Formula & Symmetry & Case & Theory & Bulk elastic modulus [GPa] \\
\hline
Ca3GaO & Pm-3m & - & r²SCAN & 56 \\
HfNbSn & I4mm & - & PET-OMat-S (machine-learned potential) & 128 \\
CdPb$_{3}$S$_{4}$ & No. 221 & - & LDA & 68 \\
In$_{7}$PSb$_{6}$ & No. 119 & - & SevenNet-0 (machine-learned potential) & 39 \\
Li$_{2}$TlAlSe$_{4}$ & No. 82 & - & PBEsol & 34 \\
Nb2RuCu & P4/mmm & - & PET-OMat-S (machine-learned potential) & 193 \\
Au$_{7}$Cu & No. 225 & - & MACE-MPA-0 (machine-learned potential) & 133 \\
Ag$_{2}$CdSnSeS$_{3}$ & No. 6 & - & PET-OMAD-S (machine-learned potential) & 52 \\
ScGe$_{2}$NbO$_{8}$ & No. 119 & - & PBEsol & 206 \\
CsAuTe$_{3}$ & No. 15 & - & PET-OMat-S (machine-learned potential) & 11 \\
K2TlCl3 & Immm & - & PBEsol & 20 \\
BeMg$_{3}$SeTe$_{3}$ & No. 8 & - & PET-OMAD-S (machine-learned potential) & 41 \\
SrMgAl$_{3}$ & No. 119 & - & SevenNet-0 (machine-learned potential) & 42 \\
In2AlGaAs2Sb2 & Pm & - & PBEsol & 53 \\
SrAl$_{2}$C$_{2}$ & No. 164 & - & r²SCAN & 122 \\
BaSe2S & P-421m & - & PBEsol+D3 & 38 \\
LiAgIn$_{2}$Se$_{2}$S$_{2}$ & No. 5 & - & PBEsol & 44 \\
Hf$_{2}$SnSTe$_{5}$ & No. 8 & - & r2SCAN+D3(BJ) & 22 \\
AlVO$_{4}$ & No. 63 & - & PBEsol & 114 \\
PtCuAl & No. 40 & - & EAM (force field) & 132 \\
Li2Al2Te3Se & C2 & - & PBEsol & 32 \\
Al$_{3}$GaS$_{3}$Se$_{3}$ & No. 146 & - & r²SCAN & 91 \\
Bi$_{2}$O$_{2}$Se & No. 139 & at 2.5 GPa & r²SCAN & 99 \\
HfPbGe$_{2}$O$_{8}$ & No. 12 & - & PET-OMAD-S (machine-learned potential) & 198 \\